{"formula": "Pt6Ge2Si", "sg": "No. 157", "case": "neutral Ge-site vacancy (V_Ge), supercell of 27 atoms", "xc": "vdW-DF-cx", "density of states within about 0.4 eV of the Fermi level [states/eV per atom]": 0.378}
{"formula": "C15 CaPd2", "sg": "Fd-3m", "case": "Cd substituting for Pd, 1 in 16", "xc": "LAK", "density of states within about 0.4 eV of the Fermi level [states/eV per atom]": 0.450}
{"formula": "Li2AuCd", "sg": "No. 225", "case": "neutral antisite Cd on the Au sublattice (Cd_Au), supercell of 32 atoms", "xc": "LAK", "density of states within about 0.4 eV of the Fermi level [states/eV per atom]": 0.299}
{"formula": "Be4ReGa", "sg": "F-43m", "case": "Al substituting for Ga, 1 in 4", "xc": "PBEsol", "density of states within about 0.4 eV of the Fermi level [states/eV per atom]": 0.479}
{"formula": "Sn", "sg": "No. 64", "case": "substitutional Pb dopant (Pb_Sn) (11-fold site), 12.5% Pb substitution", "xc": "LDA", "density of states within about 0.4 eV of the Fermi level [states/eV per atom]": 0.575}
{"formula": "In6PSb5", "sg": "No. 164", "case": "Sn replacing Sb (Sn_Sb) (site 2 of 3), 20% Sn substitution", "xc": "SCAN", "remark": "doubtful: the k-mesh, or the interpolation on it, may be too coarse", "density of states within about 0.4 eV of the Fermi level [states/eV per atom]": 0.518}
{"formula": "SnP3", "sg": "No. 166", "case": "neutral interstitial P (P_i), supercell of 32 atoms", "xc": "PBE", "density of states within about 0.4 eV of the Fermi level [states/eV per atom]": 0.256}
{"formula": "C15 CaIr2", "case": "neutral Ca-site vacancy (V_Ca), supercell of 24 atoms", "xc": "r2SCAN", "density of states within about 0.4 eV of the Fermi level [states/eV per atom]": 0.826}
{"formula": "HfTiSi2", "sg": "No. 11", "case": "neutral interstitial Hf (Hf_i), supercell of 32 atoms", "xc": "vdW-DF-C09", "density of states within about 0.4 eV of the Fermi level [states/eV per atom]": 0.385}
{"formula": "TaCo2", "sg": "No. 227", "xc": "PBE", "density of states within about 0.4 eV of the Fermi level [states/eV per atom]": 1.385, "spin polarisation near the Fermi level [%]": -12.57, "largest spin moment on one atom [μB]": 0.339}
{"formula": "NbCoCu", "sg": "No. 74", "xc": "r2SCAN", "density of states within about 0.4 eV of the Fermi level [states/eV per atom]": 0.980, "spin polarisation near the Fermi level [%]": 8.40, "largest spin moment on one atom [μB]": 1.412}
{"formula": "FeNiB2", "sg": "No. 38", "case": "neutral B-site vacancy (V_B) (site 2 of 2), supercell of 24 atoms", "xc": "PBEsol", "density of states within about 0.4 eV of the Fermi level [states/eV per atom]": 0.492, "spin polarisation near the Fermi level [%]": -13.38, "net spin moment of the cell [μB]": 4.54, "largest spin moment on one atom [μB]": 1.061}
{"formula": "LaMo6S8", "sg": "R-3", "case": "Br substituting for S (4-fold site), 1 in 16", "xc": "r2SCAN", "remark": "doubtful", "density of states within about 0.4 eV of the Fermi level [states/eV per atom]": 0.180}
{"formula": "In2GaSn3", "sg": "No. 119", "xc": "r2SCAN", "density of states within about 0.4 eV of the Fermi level [states/eV per atom]": 0.526}
{"formula": "SnGe7", "sg": "Amm2", "case": "As substituting for Ge (site 2 of 5), 7.14% As", "xc": "rSCAN", "density of states within about 0.4 eV of the Fermi level [states/eV per atom]": 0.151}
{"formula": "InLiO", "sg": "No. 123", "case": "Mg replacing Li (Mg_Li), doped with 25% magnesium, biaxially strained by -1.5% in the ordered crystal's own (001) plane", "xc": "SCAN", "density of states within about 0.4 eV of the Fermi level [states/eV per atom]": 0.137}
{"formula": "In2BAs3", "sg": "No. 156", "case": "neutral As-site vacancy (V_As) (next to 1 B), +3% biaxial strain in the (0001) plane of the ordered structure, 24-atom supercell", "xc": "WC", "density of states within about 0.4 eV of the Fermi level [states/eV per atom]": 0.196}
{"formula": "Heusler Ni2MnSn", "case": "Mg replacing Mn (Mg_Mn), 25% Mg substitution", "xc": "vdW-DF-cx", "density of states within about 0.4 eV of the Fermi level [states/eV per atom]": 0.598, "spin polarisation near the Fermi level [%]": -17.79, "net spin moment of the cell [μB]": 11.71, "largest spin moment on one atom [μB]": 3.375}
{"formula": "NbWC2", "sg": "No. 187", "xc": "TPSS", "density of states within about 0.4 eV of the Fermi level [states/eV per atom]": 0.340}
{"formula": "RhCo3Ni4Al8", "sg": "No. 123", "xc": "LDA", "density of states within about 0.4 eV of the Fermi level [states/eV per atom]": 0.510}
{"formula": "ZrTiN2", "sg": "No. 12", "xc": "PBE", "density of states within about 0.4 eV of the Fermi level [states/eV per atom]": 0.396}
{"formula": "InAlNSb", "sg": "No. 160", "case": "neutral Sb-site vacancy (V_Sb), supercell of 28 atoms", "xc": "r2SCAN", "density of states within about 0.4 eV of the Fermi level [states/eV per atom]": 0.179}
{"formula": "Ge7Si", "sg": "No. 146", "case": "B replacing Si (B_Si), substituted fraction x = 1/4", "xc": "LDA", "density of states within about 0.4 eV of the Fermi level [states/eV per atom]": 0.160}
{"formula": "MoSi4C5", "sg": "P3m1", "case": "neutral Si interstitial, 40-atom cell", "xc": "PBEsol", "density of states within about 0.4 eV of the Fermi level [states/eV per atom]": 0.217}
{"formula": "TaTi3Si4", "sg": "No. 47", "case": "neutral antisite Ta on the Si sublattice (Ta_Si) (site 1 of 2), supercell of 32 atoms", "xc": "PBEsol", "density of states within about 0.4 eV of the Fermi level [states/eV per atom]": 0.635}
{"formula": "HfTi", "sg": "No. 8", "case": "neutral Hf-site vacancy (V_Hf) (site 3 of 3), supercell of 36 atoms", "xc": "r2SCAN", "remark": "doubtful: the average over energy may be far from the value at the Fermi level itself, and can even change the other way", "density of states within about 0.4 eV of the Fermi level [states/eV per atom]": 1.028}
{"formula": "HfTi2N3", "sg": "P2/m", "xc": "PBEsol", "density of states within about 0.4 eV of the Fermi level [states/eV per atom]": 0.412}
{"formula": "Hf2Ti2NbC2N3", "sg": "No. 44", "xc": "r2SCAN", "density of states within about 0.4 eV of the Fermi level [states/eV per atom]": 0.332, "energy of mixing from Hf2Ti2NbN5 and Hf2Ti2NbC5 in the Imm2 structure [meV/atom]": -58.70}
{"formula": "Hf2ZrTiN4", "sg": "No. 12", "xc": "BLYP", "density of states within about 0.4 eV of the Fermi level [states/eV per atom]": 0.385}
{"formula": "AuCu3-type YIn3", "sg": "No. 221", "xc": "r²SCAN+D3(BJ)", "remark": "doubtful", "density of states within about 0.4 eV of the Fermi level [states/eV per atom]": 0.357}
{"formula": "Pt3Se4Te2", "sg": "No. 156", "xc": "PBE", "density of states within about 0.4 eV of the Fermi level [states/eV per atom]": 0.304}
{"formula": "Sr2TiRuO6", "sg": "No. 123", "case": "Ba replacing Sr (Ba_Sr), substituted fraction x = 1/8", "xc": "PBE", "density of states within about 0.4 eV of the Fermi level [states/eV per atom]": 0.388}